Calculated properties

formula	space group	case	method	remark	formation enthalpy [eV]
Al3 As2 Ga3 P4	Pm, No. 6	neutral Al interstitial (Al<sub>i</sub>), supercell size: 24 atoms, reference: pure elements	PBEsol	doubtful	2.70
O6 U1 V2	P-31m, No. 162	neutral O vacancy (Vac<sub>O</sub>), supercell size: 27 atoms, reference: pure elements	HSE06	doubtful: it includes the strain energy of another functional's geometry	3.00
Bi1 C1 Ge1 Sc4	P2<sub>1</sub>/m, No. 11	neutral Ge interstitial (Ge<sub>i</sub>), supercell size: 28 atoms, reference: pure elements	MS-B86bl	doubtful: it includes the strain energy of another functional's geometry	0.66
Co2 Ru1 Ta1	I4/mmm, No. 139	neutral Ta vacancy (V<sub>Ta</sub>), supercell size: 32 atoms, reference: pure elements	PBEsol	-	4.47
GdCo4B	P6/mmm	neutral Co vacancy (6-fold site), 36-atom cell, from the pure elements	PBEsol	-	1.19
Nb5 P8 Ta3	P1, No. 1	neutral Nb vacancy (V<sub>Nb</sub>) (site 1 of 3), supercell size: 32 atoms, reference: pure elements	PET-OMat-S (machine-learned potential)	-	3.82
Ga1 In5 P1 Sb5	Cm, No. 8	neutral In vacancy (V<sub>In</sub>) (site 1 of 5), supercell size: 36 atoms, reference: pure elements	r2SCAN+D3(BJ)	doubtful	2.50
Ni2 Pt2 W1	C2/m, No. 12	neutral interstitial H (H<sub>i</sub>), supercell size: 30 atoms, reference: pure elements	LDA	doubtful: it includes the strain energy of another functional's geometry	-0.32